Computed values

r2SCAN meta-GGA predicts that YZrNi8B2 [P6/mmm] has a cell volume per atom of 11.8 Å3/atom.
r²SCAN+U gives Ti8Pb8O23 [Pm] a cell volume per atom of 13.3 Å3/atom.